Calculated properties

At the ωB97M-V/SMD//B3LYP-D4 level, breaking of the Si-O bond of Si(OH)$_3$-OGe(OH)$_3$ by water with NH$_3$ helping, in aqueous solution, a cluster model of SiGe's oxide (3 extra explicit H2O, [etchant] = 1 M, associative pathway) (remark: this method missed its lab check; the change with temperature is unreliable) shows a Δ‡G at 80 °C (greatest increase from the reactants or any preceding local minimum) of 66.6 kJ mol⁻¹ and a log10 of the reaction rate per bond in 1/s from the Eyring equation at 80 °C with 1 M etchant of 3.0.